DFT results

| Compound | Case | Method | Result |
|---|---|---|---|
| gaseous Rh(SiClF2)Cl2 | - | ωB97X-D3(BJ) | electric dipole magnitude 1.42 D |
| gaseous Ti(N(SiH3)2)(N(CH3)2)3 | - | ωB97X-D3(BJ) | electric dipole magnitude 2.82 D |
| gaseous Pd(C11H11N2)(hfac) (C11H11N2 has SMILES Cc1cc(C)c(-c2ccccn2)[n-]1) | from the crystal with space group P21/c, 4 formula units per primitive cell, an ordered model of a disordered crystal | rev-vdW-DF2 | magnitude of the molecular dipole 3.54 D; average Pd–O bond length 2.015 Å; average Pd–N bond length 1.989 Å |
| gaseous Mg2(C9H20NSi)4 (C9H20NSi has SMILES C[Si](C)(C)[N-]C1CCCCC1) | from the crystal with space group P-1, 1 formula unit per primitive cell | rev-vdW-DF2 | magnitude of the molecular dipole 0.92 D; lowest harmonic vibrational frequency 13 cm^-1; average Mg–N bond length 2.069 Å; average distance between bridged Mg atoms 2.887 Å |
| gaseous Ti(CH3C(O)O)Cl3 | - | ωB97X-D3(BJ) | electric dipole magnitude 4.29 D |
| gaseous Pt(CH3)2(NH2)2(CO)2 | - | ωB97X-D3(BJ) | electric dipole magnitude 3.06 D |
| gaseous Al(N(CH3)2)2(NH2NH) | - | ωB97X-D3(BJ) | electric dipole magnitude 2.79 D |
| gaseous Mo(CH3N(CH3)NH)Br3 | - | ωB97X-D3(BJ) | electric dipole magnitude 7.29 D |